Task: estimate the PBEsol result for a neutral P antisite on the As site (site 2 of 2) in In3PAsSb (Pm) (24-atom cell, μ_i = μ_i(pure element)).
Answer: formation energy 0.08 eV

Task: estimate the PBEsol result for SrIrBN(100) surface (P4/nmm) (9.4-Å-thick slab).
Answer: vacuum work function 3.90 eV

Task: estimate the r2SCAN result for a neutral Al vacancy (site 1 of 2) in ZnAl2SnO6 (zinc aluminum tin oxide) (R3) (calculated in a cell of 40 atoms).
Answer: average nearest-neighbor outward relaxation at the defect site 0.193 Å and maximum displacement of a host atom from its unrelaxed position 0.354 Å

Q: What does HSE06+D3 give for a sheet of Zr3TiSe8 (R-3m) (2 layers)?
A: The energy of cleavage is 0.24 J m-2.

Task: estimate the PBEsol result for Cd on the Cu site in CsUCuS3 (cesium uranium copper sulfide) (Cmcm) (16.7% Cd doping).
Answer: DOS near E_F (about ±0.4 eV) 0.997 states/eV per atom, spin polarisation near the Fermi level 97.22 %, total spin moment m_s of the cell 13 μB and largest atomic spin magnetic moment 1.891 μB

Task: estimate the PBEsol result for UFeAs2 (P4/nmm) (remark: doubtful).
Answer: largest atomic spin magnetic moment 0.280 μB

Q: What does HSE06 give for the (100) surface of Hf2WSi2 (P4/mbm) (16.5 Å film) (remark: doubtful: it includes the strain energy of another functional's geometry)?
A: The E_surf is 2.85 J m-2.

Task: estimate the TM result for CsPbTlCl6 (P312) (remark: doubtful: it includes the strain energy of another functional's geometry).
Answer: heat of formation -1.25 eV per atom

Task: estimate the HSE06 result for intermetallic Cu2In (Cmcm).
Answer: calculated bandgap 0.00 eV

Task: estimate the HSE06 result for the (010) surface plane of ScInN2 (scandium indium nitride) (Pmc21) (6.1-Å-thick slab).
Answer: nearest-neighbor distance averaged over all atoms 2.042 Å, film thickness (nucleus to nucleus) 3.914 Å and minimum atomic pair distance r_min 2.025 Å

Q: What does PBEsol give for Lu substituting for Sn in SnS2 (I41/amd) (1 in 8)?
A: The lattice parameter a is 7.324 Å, the cell length c is 10.42 Å, the mean distance between the dopant and its 6 nearest neighbours is 2.665 Å and the atomic volume change ΔΩ/Ω_0 is 0.950 %.

Task: estimate the HSE06 result for CdHg4SeTe4(100) surface (Imm2) (9.1-Å-thick slab).
Answer: calculated bandgap 1.25 eV

Q: What does TPSS give for a neutral Ga vacancy in intermetallic RuGa2Al6 (P31m) (27-atom cell, μ_i = μ_i(pure element)) (remark: doubtful: it includes the strain energy of another functional's geometry)?
A: The formation energy is 1.41 eV.

Q: What does PBEsol give for intermetallic Sc3Pt2Ga3(10-10) surface (P-62m) (6.1-Å-thick slab) (remark: doubtful)?
A: The DOS near E_F (about ±0.2 eV) is 0.741 states/eV per atom.

Task: estimate the MS1 result for P on the N site (site 2 of 3) in ScHf5N5 (scandium hafnium nitride) (P-1) (1 out of 15).
Answer: DOS near E_F (about ±0.4 eV) 0.317 states/eV per atom

Q: What does PBEsol give for a (11-20) slab of intermetallic Ba6Pd2Zn (roughly 8 angstroms thick, using the ordered phase's crystallographic axes, outermost barium atoms replaced by calcium)?
A: The vacuum work function is 2.55 eV.